Si-CH3-terminated amorphous SiO2 (4.1 groups per nm²), reaction Mo(CO)6 → Mo(CO)5* + CO, 1.45 nm² supercell | optB88-vdW//r²SCAN+rVV10 (remark: r2SCAN+rVV10 missed its lab check on barriers; may include the release of crowding strain; one patch of a glass that a learned potential made; the slab may have a lower form) | energy barrier with respect to the adsorbed state: 1.30 eV | transition-state energy relative to the separated reactants: 0.59 eV
Pca2_1 ZrO2 (011) slab in vacuum (8 cation layers), [001] polar axis, added O coverage of 3 per 38 Å² on each face, bound as peroxide | r²SCAN+rVV10 (remark: not checked against measurements; rough) | triplet–singlet energy difference (positive when the singlet is lower): 3.9 eV